Simulation summary

At the transition-state theory on r2SCAN+rVV10 level, the reaction Ru(PhEt)(Et-chd) → Ru(PhEt)* + Et-chd (Ru(PhEt)(Et-chd) = (1-ethyl-1,4-cyclohexadiene)(ethylbenzene)ruthenium) on Al2O3 (amorphous, 7.2 surface F per nm²) (1.11 nm² cell, gas at 10 Pa) (remark: not checked against measurements; one patch of a glass that a learned potential made; the slab has a lower form) shows an Arrhenius activation energy for product desorption into the gas phase at 250 °C of 0.38 eV, a base-10 logarithm of the Arrhenius A factor for release of the gaseous product from the surface, in s⁻¹, at 250 °C of 16.3 and a common logarithm of k_des in s⁻¹ for the volatile product at 250 °C of 12.6.
According to transition-state theory on r2SCAN+rVV10, the reaction Mo(PhEt)2 → Mo(PhEt)* + PhEt (Mo(PhEt)2 = bis(ethylbenzene)molybdenum) on Cl-terminated monoclinic HfO2(-111) (2.3 terminal and 6.9 bridging Cl nm⁻²) (1.31 nm² cell, gas at 10 Pa) (remark: not checked against measurements; includes the strain of a crowded layer) has an Arrhenius activation energy for product desorption into the gas phase at 250 °C of 0.51 eV, a base-10 logarithm of the Arrhenius A factor for release of the gaseous product from the surface, in s⁻¹, at 250 °C of 16.7 and a common logarithm of k_des in s⁻¹ for the volatile product at 250 °C of 11.8.
At the transition-state theory on optB88-vdW//r2SCAN+rVV10 level, the reaction MoO2(acac)* + H2 → MoHO2* + Hacac on amorphous TiO2 with 4.1 OH per nm², carrying the product of O-H* + MoO2(acac)2 → O-MoO2(acac)* + Hacac (1.46 nm² cell, gas at 10 Pa) (remark: not checked against measurements; one patch of a glass that a learned potential made; the precursor's own reaction is doubtful) shows an Arrhenius activation energy for product desorption into the gas phase at 250 °C of 1.29 eV and a common logarithm of k_des in s⁻¹ for the volatile product at 250 °C of 5.7.
According to transition-state theory on r2SCAN+rVV10, the reaction C8H17S* + H2 → OctSH + H* at a full inhibitor layer of 1-octanethiol (bound by OctSH → C8H17S* + ½ H2; 5.7 per nm²) on Ru(0001) (clean surface) (1.57 nm² cell, gas at 10 Pa) (remark: this method missed its lab check on layers' densities and losses) has an Arrhenius activation energy for product desorption into the gas phase at 250 °C of 2.22 eV, a base-10 logarithm of the Arrhenius A factor for release of the gaseous product from the surface, in s⁻¹, at 250 °C of 20.0 and a common logarithm of k_des in s⁻¹ for the volatile product at 250 °C of -1.3.